Computed values

1. H-covered Si(001)-2×1, reaction GeH2(g) + H* → GeH3* (insertion in a surface bond) at a surface Si atom, 2.36 nm² cell: transition-state theory on HSE06-D3(BJ)//r2SCAN+rVV10 (remark: not checked against measurements) log10 of the rate constant of crossing the barrier in s⁻¹ (from the adsorbed state, 400 °C) 11.4, log10 of the rate constant of crossing the barrier in s⁻¹ (from the adsorbed state, 600 °C) 11.9, log10 of the rate constant of crossing the barrier in s⁻¹ (from the adsorbed state, 800 °C) 12.3, log10 of the rate constant of crossing the barrier in s⁻¹ (from the adsorbed state, 1000 °C) 12.5
2. a-SiO$_{2}$, surface OH number density = 4.1 per nm², etch step (*O)3Si(OH) + HF(g) + NH3(g) → (*O)3SiF + H2O(g) + NH3(g) (HF replacing OH, with NH3 as the proton's relay), initial d(Si–O) = 1.60, 1.63, 1.64, 1.64 Å at one Si site, 1.45 nm² supercell: transition-state theory on ωB97M-V//r2SCAN+rVV10 with a CCSD(T) cluster correction (remark: r2SCAN+rVV10 missed its lab check on barriers; a higher saddle may lie on the way; one patch of a glass that a learned potential made; one site of one small amorphous model; the products lie above the transition state; the surface is metastable, as it has a lower form) log10 of the rate constant of crossing the barrier in s⁻¹ (from the adsorbed state, 25 °C) -2.7, log10 of the rate constant of crossing the barrier in s⁻¹ (from the adsorbed state, 250 °C) 3.8, log10 of the rate constant of crossing the barrier in s⁻¹ (from the adsorbed state, 600 °C) 7.4
3. H/Si(111), reaction H* + H* → H2(g) (recombinative desorption) at two neighbouring top atoms (Si-H and Ge-H), 1.15 nm² slab cell: transition-state theory on HSE06-D3(BJ)//r2SCAN+rVV10 (remark: r2SCAN+rVV10 missed its lab check on barriers) log10 of the rate constant of crossing the barrier in s⁻¹ (400 °C) -1.8, log10 of the rate constant of crossing the barrier in s⁻¹ (600 °C) 1.8, log10 of the rate constant of crossing the barrier in s⁻¹ (800 °C) 4.1, log10 of the rate constant of crossing the barrier in s⁻¹ (1000 °C) 5.7